crystal	system	method	remark	intensity-weighted centroid of the harmonic frequencies [cm^-1]
hydroxylated α-cristobalite SiO2(101) (single silanols, 4.9 OH/nm²)	band of the O-H stretch of weakly hydrogen-bonded OH bonded to Si (the lower in wavenumber of 2 such; 3 modes per cell) at the reacting site before the step O-H* + Si(nPr)(OMe)3 → O-Si(OMe)3* + C3H8, 1.6 nm² cell	rev-vdW-DF2	such values missed their lab check in r2SCAN+rVV10	3539